{"compound": "Au₂Ag₈InSn", "space_group": "Cm", "method": "DFT-PBEsol", "calculated density [g/cm³]": 11.70, "avg. NN distance rNN [Å]": 2.856, "lattice parameter β (conventional cell) [degrees]": 101.5, "Sn–neighbour distance averaged over the 12 closest atoms [Å]": 2.941, "In–neighbour distance averaged over the 12 closest atoms [Å]": 2.936}
{"compound": "TaCrCoPt", "space_group": "P2/m", "method": "DFT-PBEsol", "calculated density [g/cm³]": 15.19, "avg. NN distance rNN [Å]": 2.633, "Cr–neighbour distance averaged over the 12 closest atoms [Å]": 2.661}
{"compound": "AsP3Te6", "space_group": "Pm", "method": "r2SCAN+D3(BJ)", "calculated density [g/cm³]": 5.702, "a-axis length [Å]": 6.925, "length of lattice vector b [Å]": 3.940, "c [Å]": 10.14, "lattice parameter β (conventional cell) [degrees]": 100.9}
{"compound": "niobium carbide", "space_group": "Amm2", "experiment": "NbC (Fm-3m): density = 7780 kg/m³ (298 K)", "method": "DFT-r2SCAN", "calculated density [g/cm³]": 7.509, "avg. NN distance rNN [Å]": 2.273, "C–neighbour distance averaged over the 6 closest atoms [Å]": 2.273}